Crystal	Case	Method	Mean O–W distance (defect O to 3 W neighbours) [Å]	Mean P–W distance (defect P to 3 W neighbours) [Å]	net integrated spin magnetization [μ_B]
2H-WSe$_2$	O-on-Se substitution paired with a P-on-Se substitution (OSe–PSe), 2H polytype, lattice parameters from experiment, C3v defect in the -1 charge state	DFT-r2SCAN	2.070	2.434	0